DFT results

Crystal	Case	Functional	Remark	Activation energy [eV]	Activation barrier for the reverse reaction, starting from the adsorbed products [eV]	Overall energy barrier including desorption (largest rise from any state to a subsequent one) [eV]
OH-terminated amorphous SiO₂ (4.1 OH nm⁻²)	reaction O-H* + O-InCl2* → (O)2InCl* + HCl (later ligand exchange; following O-H* + InCl3 → O-InCl2* + HCl; the grafted In is bonded to one O and one OH of the surface), simulation box cross-sectional area: 1.45 nm2	HSE06-D3(BJ)//r2SCAN+rVV10	r2SCAN+rVV10 missed its lab check on barriers; may be largely strain; one patch of a glass that a learned potential made; the saddle may be that of another motion	1.53	0.09	1.70